[r2SCAN] Co3Ti2Sc [P4/mmm]: heat of formation = -0.39 eV/atom
[r2SCAN] AgAl31O48 [R3]: K0 = 252 GPa
[r2SCAN+rVV10] AgInW2O8 (silver indium tungsten oxide) [P2/c], (010) face: electron affinity (semilocal DFT) = 3.94 eV, ionisation energy I at the semilocal level = 6.25 eV
[the study of doping limits (r2SCAN, against HSE06's band edges)] HgMgSi2P4 [I-4]: n-type pinning energy below the CBM = 0.20 eV, EF − EV at the p-type doping limit = 0.54 eV, lower of the n-type and p-type doping limits = 0.20 eV